First-principles data

At the PBEsol+SOC level, Co7Ag (space group Fm-3m) shows a total magnetic moment per atom of 1.48 μB/atom.
At the rSCAN level, intermetallic FeAu (space group Pm3̄m) (remark: not the ground state) shows a total magnetic moment per atom of 1.60 μB/atom.
According to DFT-r2SCAN, intermetallic W₃MoCu₂Co₁₀ (space group P4/mmm) has a total magnetic moment per atom of 0.32 μB/atom.
At the DFT-HSE06 level, La₆GdSe₈ (lanthanum gadolinium selenide) (space group Fm3̄m) (-3.6% (001) biaxial strain) shows a total magnetic moment per atom of 0.49 μB/atom.
According to PBEsol+U+SOC, SmAg₂Ge₂ (samarium silver germanide) (space group I4/mmm) (-2% (001) biaxial strain) has a total magnetic moment per atom of 1.19 μB/atom.
At the DFT-PBEsol level, HfTi₂VO₈ (hafnium titanium vanadium oxide) (space group C222) (+1.6% (100) biaxial strain) shows a total magnetic moment per atom of 0.08 μB/atom.
According to optPBE-vdW, Hf2MnAu9 (space group P4/mmm) has a total magnetic moment per atom of 0.38 μB/atom.
At the DFT-PBEsol level, intermetallic Co₂PtPd (space group P4/mmm) shows a total magnetic moment per atom of 1.11 μB/atom.
At the DFT-PBEsol level, intermetallic Fe₂Cu₄Al₅In₃ (space group C2) shows a total magnetic moment per atom of 0.07 μB/atom.
At the DFT-r2SCAN level, intermetallic Co₅Cu₂ (space group Immm) shows a total magnetic moment per atom of 1.31 μB/atom.
At the HSE12s level, PuIr3B2 (space group P6/mmm) (+0.8% biaxial strain in the (0001) plane) shows a total magnetic moment per atom of 0.92 μB/atom.
According to DFT-r2SCAN, CuMnO₂ (copper manganese oxide) (space group P1̄) (-0.5% [100] uniaxial strain) has a total magnetic moment per atom of 0.00 μB/atom.
At the DFT-HSE06 level, CoNi₅O₈ (cobalt nickel oxide) (space group F4̄3m) (+2% (111) biaxial strain) (remark: doubtful: the run may have ended in a false, metastable or unconverged electronic or spin state) shows a total magnetic moment per atom of 0.36 μB/atom.
According to MVS, intermetallic CuCo₅ (space group Cmmm) (+2.25% (100) biaxial strain) has a total magnetic moment per atom of 1.56 μB/atom.
At the DFT-r2SCAN level, IrCo4Ni2 (space group R3m) (-2% biaxial strain in the (0001) plane) shows a total magnetic moment per atom of 1.31 μB/atom.
According to SOGGA, Cr₂GaN (chromium gallium nitride) (space group R3m) (AFM, alternating (112̄0) planes) has a total magnetic moment per atom of 0.00 μB/atom.
At the DFT-HSE06 level, BaCrS2 (space group P4/nmm) (spins 90° spiral) shows a total magnetic moment per atom of 0.00 μB/atom.
At the DFT-PBEsol level, La2TiNiO6 (space group R-3) shows a total magnetic moment per atom of 0.20 μB/atom.
At the WC level, VPd3 (space group Fmmm) (+2% biaxial strain in the (001) plane) shows a total magnetic moment per atom of 0.00 μB/atom.
At the optB86b-vdW level, Ti2CrGa2 (space group P4/mbm) shows a total magnetic moment per atom of 0.28 μB/atom.
At the DFT (LDA) level, intermetallic Mn₃Pd (space group P4̄m2) shows a total magnetic moment per atom of 0.00 μB/atom.
At the DFT (LDA) level, UGeS (space group I4/mmm) shows a total magnetic moment per atom of 0.52 μB/atom.
According to r2SCAN-L, Mn₃GaVSe₈ (manganese gallium vanadium selenide) (space group R3m) (+1% (0001) biaxial strain) (remark: doubtful) has a total magnetic moment per atom of 0.54 μB/atom.
At the DFT-r2SCAN level, intermetallic MnFe₄ (space group C2/m) (+1.2% (001) biaxial strain) shows a total magnetic moment per atom of 2.67 μB/atom.
At the DFT-r2SCAN level, YFe2Ge2 (space group I4/mmm) (+2.25% biaxial strain in the (001) plane, other dimensions held) (remark: doubtful: it relaxed to a cell whose proportions differ from the given one's by over 8%) shows a total magnetic moment per atom of 1.07 μB/atom.
According to r2SCAN+rVV10, intermetallic W₄Fe (space group I4/m) has a total magnetic moment per atom of 0.48 μB/atom.
At the DFT-PBEsol level, BaCaMn₄As₄ (barium calcium manganese arsenide) (space group Pm) shows a total magnetic moment per atom of 0.01 μB/atom.
At the DFT-HSE06 level, strontium iron niobate (Sr₂FeNbO₆) (space group C2/m) (+2.4% [010] uniaxial strain) (remark: not the ground state) shows a total magnetic moment per atom of 0.50 μB/atom.
According to DFT-r2SCAN, Rh5PtNi4 (space group P3m1) (-3.6% uniaxial strain along [0001], other dimensions held) has a total magnetic moment per atom of 0.55 μB/atom.
At the DFT-PBEsol level, MnN₂Se₂ (space group P3̄m1) (-1.5% (0001) biaxial strain) shows a total magnetic moment per atom of 0.57 μB/atom.
According to DFT-HSE06, MnCo4Te6 (space group R-3) (-1% biaxial strain in the (0001) plane) (remark: not the ground state) has a total magnetic moment per atom of 0.69 μB/atom.
At the N12 level, intermetallic FePt₅ (space group Cmmm) (AFM, alternating (001) planes) shows a total magnetic moment per atom of 0.00 μB/atom.